DFT results

Calculations on O replacing N (site 1 of 3) in Hf₂Zr₄CN₅ (#47) (1 out of 20) with hybrid DFT (HSE06) yield a N(E) within ~0.4 eV of EF of 0.271 states/eV per atom.
With DFT (LDA), we obtain for W₂MoVSe₈ (#25) a N(E) within ~0.4 eV of EF of 0.366 states/eV per atom.
With DFT (PBEsol), we obtain for CuAgO₂ (#98) a N(E) within ~0.4 eV of EF of 0.512 states/eV per atom, a shear modulus (VRH average) of 16.99 GPa, a Young's modulus E in the Hill approximation of 49.00 GPa, a formation energy referenced to the P42/mmc phases of AgO and CuO of 5.472 meV atom⁻¹ and a Poisson's ratio (Hill) of 0.442.
Calculations on Al replacing Zn in Cu₄Zn₃ (#148) (with 16.7% aluminum) with optB88-vdW yield a N(E) within ~0.4 eV of EF of 0.247 states/eV per atom.
Calculations on V₅Mn₆Si (#65) with DFT (r2SCAN) (remark: doubtful) yield a N(E) within ~0.4 eV of EF of 0.427 states/eV per atom, a degree of spin polarisation around EF of 39.53 % and a largest on-site spin moment of 2.892 Bohr magnetons.
Calculations on Al replacing Zn in Ba₃Au₂Zn₂P₄ (#164) (1 out of 8) with hybrid DFT (HSE06) yield a N(E) within ~0.4 eV of EF of 0.173 states/eV per atom.
With DFT (r2SCAN), we obtain for CoRhCu2Al4 (Cmm2) a N(E) within ~0.4 eV of EF of 0.130 states/eV per atom and a formation energy referenced to the Cmme phases of RhCuAl₂ and CoCuAl₂ of 9.780 meV atom⁻¹.
Calculations on Se replacing B (site 3 of 3) in omega-WB₂ (1 out of 32) with DFT (LDA) yield a N(E) within ~0.4 eV of EF of 0.274 states/eV per atom.
With HSEsol, we obtain for neutral interstitial C in Hf₃Zr₃TiN₈ (#166) (60-site supercell) a N(E) within ~0.4 eV of EF of 0.154 states/eV per atom.
Calculations on a neutral La interstitial in La₄PdAg₃ (#25) (32-site supercell) with HSE12 yield a N(E) within ~0.4 eV of EF of 0.690 states/eV per atom.
Calculations on Si substituting for Al in Ti2Pd9Al (P4/mmm) (1 in 4) with BEEF-vdW yield a N(E) within ~0.4 eV of EF of 0.381 states/eV per atom.
With DFT (r2SCAN), we obtain for MgAu₂ZnAl (#156) a N(E) within ~0.4 eV of EF of 0.234 states/eV per atom.
Calculations on W replacing Fe (site 4 of 5) in Fe₇Pt₃Ni₂ (#10) (1 out of 14) with v2-sregTM yield a N(E) within ~0.4 eV of EF of 0.768 states/eV per atom, a degree of spin polarisation around EF of -44.18 %, a net spin magnetisation per cell of 38.91 Bohr magnetons and a largest on-site spin moment of 2.851 Bohr magnetons.
Calculations on neutral interstitial H in Zr₂In (#194) (36-site supercell) with AM05 yield a N(E) within ~0.4 eV of EF of 1.000 states/eV per atom.
Calculations on LaZr₄Se₈ (#166) with DFT (PBEsol) yield a N(E) within ~0.4 eV of EF of 0.403 states/eV per atom.
Calculations on a neutral Cu interstitial in CuSbF₆ (#225) (32-site supercell) with r2SCAN-L yield a N(E) within ~0.4 eV of EF of 0.228 states/eV per atom, a net spin magnetisation per cell of 0.001 Bohr magnetons and a largest on-site spin moment of 0.000 Bohr magnetons.
Calculations on a neutral Al-on-Zn antisite in Mg₆ZnAl (#187) (48-site supercell) with DFT (PBEsol) yield a N(E) within ~0.4 eV of EF of 0.395 states/eV per atom.
With DFT (r2SCAN), we obtain for Au substituting for Pt (12-fold site) in CrPt5As (P4/mmm) (1 in 20) a N(E) within ~0.4 eV of EF of 0.631 states/eV per atom, a degree of spin polarisation around EF of 64.53 %, a net spin magnetisation per cell of 14.08 Bohr magnetons and a largest on-site spin moment of 3.383 Bohr magnetons.
With r2SCAN+D3(BJ), we obtain for As substituting for Se (site 4 of 5) in Zr2Pt3Se10 (P-3m1) (1 in 30) a N(E) within ~0.4 eV of EF of 0.144 states/eV per atom.
Calculations on Mo replacing Ta (site 2 of 2) in TaIr (#51) (1 out of 12) with hybrid DFT (HSE06) yield a N(E) within ~0.4 eV of EF of 0.548 states/eV per atom.
With DFT (PBEsol), we obtain for Hf replacing Ni in awaruite (Ni₃Fe) (1 out of 24) a N(E) within ~0.4 eV of EF of 0.906 states/eV per atom, a degree of spin polarisation around EF of -56.67 % and a largest on-site spin moment of 2.863 Bohr magnetons.
Calculations on a neutral La-site vacancy in La₂Ni₃P₄ (#115) (36-site supercell) with hybrid DFT (HSE06) yield a N(E) within ~0.4 eV of EF of 0.338 states/eV per atom.
With r2SCAN+D3(BJ), we obtain for In₃Sn (#123) (remark: doubtful) a N(E) within ~0.4 eV of EF of 0.455 states/eV per atom.
Calculations on WPt (#51) with BLYP yield a N(E) within ~0.4 eV of EF of 0.618 states/eV per atom.